Simulation summary

Within DFT-r2SCAN, Be2SbF7 (C2/m) is found to have a net moment of 0.00 μB per atom. the bismuth copper oxide Bi2CuO4 (I422) was studied in r²SCAN+rVV10, where its largest atomic moment equals 0.33 μB, its magnetisation equals 0.00 T and its size of the spin polarisation at Fermi level equals 0.0 %. As measured, Bi2CuO4 (P4/ncc) has an ordered moment of 0.63 μB (for Cu, very low temperature).